Computed values

With N12, we obtain for a (100)-oriented tetragonal Br2Cl4Cs2Sn surface (space group I4/mmm) (7.5 Å thick layer) a computed minimum vertical band gap of 2.516 eV.
With HSE12, we obtain for orthorhombic ordered Hf2Fe2IrRhAl0.5In1.5 (space group Fmm2) a mean atomic volume of 15.5 Å³ per atom.
With r2SCAN meta-GGA, we obtain for the (10-10) surface of PdAuIn2 (space group P-3m1) (3.6 Å film) (remark: doubtful) a DOS within ~0.2 eV of EF of 0.471 states/eV per atom.
Calculations on hexagonal HfMgNi (space group P-62m) with DFT (PBEsol) yield a mean atomic volume of 16.5 Å³ per atom.
Calculations on a S-on-O substitution (S_O) (2-fold site) in orthorhombic CdNaO4V (space group Cmcm) (on 1 of 16 sublattice sites) with HSE06 hybrid DFT yield a computed widest band gap in the vicinity of the Fermi level of 4.146 eV and a computed ε(lowest unoccupied) − ε(highest occupied) of 4.146 eV.
With DFT (PBEsol), we obtain for a Zn-on-Ag substitution (ZnAg) in orthorhombic AgCu7 (space group Fmmm) (on 1 of 4 sublattice sites) an energy of substitution of -0.69 eV.
Calculations on a (010)-oriented monoclinic Ag2GeHgS3Se surface (space group Cm) (4.0 Å thick layer) with HSE06 hybrid DFT yield an electron affinity (EA) of 3.70 eV.
With r2SCAN meta-GGA, we obtain for a neutral Mn vacancy defect (VMn) (next to 2 Co, 9 Ni and 1 Pt) in monoclinic Co2Mn3Ni5Pt2 (space group Pm) (cell size N_atoms = 24) a DOS within ~0.4 eV of EF of 0.707 states/eV per atom, a spin polarization near the Fermi level of -47.53 %, a total magnetization of the cell of 34.89 Bohr magnetons and a maximum spin magnetic moment on a single atom of 3.802 Bohr magnetons.
Calculations on the (0001) surface of Y2Pd6B (space group R-3m) (9.3 Å film) with DFT (PBEsol) yield a work function of 4.43 eV.
Calculations on rhombohedral Mo6V (space group R-3m) with r2SCAN meta-GGA yield a lattice parameter a of 4.421 Å and a unit-cell edge length c of 18.95 Å.
With DFT-LDA, we obtain for a (11-20)-oriented trigonal As2MgO6 surface (space group P-31m) (4.8 Å thick layer) an ionization energy of 7.88 eV.
With r²SCAN+D3(BJ), we obtain for the (101) surface of MgHf4In5 (space group P4/mmm) (12.2 Å film) a computed band gap Eg of 0.00 eV.
Calculations on a (110)-oriented cubic AlMnPtTi surface (space group F-43m) (6.3 Å thick layer) with r2SCAN meta-GGA yield a mean nearest-neighbour (NN) spacing of 2.547 Å, a height difference between the highest and lowest nuclei in the film of 5.149 Å and a smallest interatomic separation of 2.500 Å.
Calculations on a neutral Mg-on-Ag antisite defect (MgAg) in tetragonal AgCa3Mg2 (space group P4/mmm) (vs. pure elements, 24 atoms/cell) with DFT (PBEsol) yield a formation energy E_f of 0.56 eV.
With r²SCAN+D3(BJ), we obtain for a two-dimensional structure of monoclinic ordered W0.5Mo0.5S1.5Se0.5 (space group P2/m) (1L) (remark: doubtful) a direction-averaged hole mass mh (harmonic mean) of 0.487 m₀.
With HSE06 hybrid DFT, we obtain for the (100) surface of SrRhGa (space group P4/nmm) (13.1 Å film) a computed band gap Eg of 0.00 eV.